First-principles data

Calculations on CuBiS2 (Fdd2) with r²SCAN+D4 yield a calculated smallest direct gap of 0.795 eV. In the lab, CuBiS2 (Pnma) shows a band gap of 1.65 eV (approximate value).
Calculations on a ZrMnGe(100) slab (I4/mmm) (11.3 Å thick layer) with hybrid DFT (HSE06) yield a work function of 4.06 eV.
With DFT (r2SCAN), we obtain for TaNbC2 (P-1) a density of states within about 0.4 eV of the Fermi level of 0.327 states/eV per atom.
With DFT (r2SCAN), we obtain for Nb7Ir6 (R-3m) a density of states within about 0.4 eV of the Fermi level of 0.811 states/eV per atom.
Calculations on a Cu7Zn2Ga2(010) slab (Imm2) (10.8 Å thick layer) with DFT (r2SCAN) yield a mean distance to the nearest neighbour of 2.453 Å, a distance between the film's outermost nuclei of 9.872 Å and a shortest distance between two atoms of 2.408 Å.
Calculations on RbKMnF6 (F-43m) with DFT (r2SCAN) yield a lattice constant a of 8.312 Å.
Calculations on Pb substituting for Mg in BaCa2Mg2Sn2 (R-3m) (1 in 8) with optB88-vdW (remark: doubtful: it includes the strain energy of another functional's geometry) yield a substitution energy of 0.35 eV.
Calculations on a (110)-oriented film of TiMnRhGe (t ≈ 13 Å, outermost Ge atoms replaced with Si) with DFT (r2SCAN) (remark: doubtful) yield a net moment of 0.21 μB per atom.
With SOGGA, we obtain for a neutral P vacancy in K3BP2 (C2/c) (24-atom cell, from the pure elements) (remark: doubtful: it includes the strain energy of another functional's geometry) a defect formation energy of 3.35 eV.
With revTPSS, we obtain for zirconium substituting for scandium (Zr_Sc) in ScPdNi4 (F-43m) (1 of 4 replaced) (remark: doubtful: it includes the strain energy of another functional's geometry) a substitution energy of -0.46 eV.
With DFT (PBEsol), we obtain for lithium substituting for scandium (Li_Sc) in zircon-type scandium vanadate (1 of 6 replaced) (remark: doubtful: the moment doesn't fit the electron count, so bands are partly filled on this k-mesh) a net spin moment of the cell of 0.922 μB and a largest spin moment on one atom of 0.065 μB.
With r²SCAN+D3(BJ)-ATM, we obtain for the (10-10) surface of Ag3CuIn3 (P63/mmc) (14.4 Å film) a density of states within about 0.2 eV of the Fermi level of 0.345 states/eV per atom.